Simulation summary

polar tetragonal (P4mm) PbZr₀.₅Ti₀.₅O₃(001) slab between the (001) faces of two short-circuited gold electrodes, 16 cation planes thick, ending in (Zr,Ti)O2 below and PbO above, ordered alloy, fcc Au strained to fit the film, abrupt single-domain model, polarized away from the top interface, at the interface that the polarization points away from; r²SCAN+rVV10 (remark: not checked against measurements); areal density of contacts from the film's O to the electrode's Au: 6.3 per nm²; shortest length of contacts from the film's O to the electrode's Au: 2.13 Å; mean length of contacts from the film's O to the electrode's Au: 2.16 Å; areal density of contacts from the film's Pb to the electrode's Au: 6.3 per nm²; shortest length of contacts from the film's Pb to the electrode's Au: 2.81 Å; mean length of contacts from the film's Pb to the electrode's Au: 2.81 Å